Computed values

Task: estimate the rev-vdW-DF2 result for the band of the Si-O stretch of O bonded to Si and Sn (mixed with the Sn-O stretch of O bonded to Si and Sn; one mode per cell) at the reacting site after the step Sn-O-H* + HfCl4 → Sn-O-HfCl3* + HCl (earlier: SnCl4 binds at O-H and loses Cl as HCl, then H2O replaces the grafted group's Cl with OH, releasing HCl (three times)) on α-cristobalite SiO$_2$(101) surface with 4.9 single silanol groups per nm² (1.6 nm² cell) (remark: the product may have lower forms).
Answer: average length of the stretching bonds 1.629 Å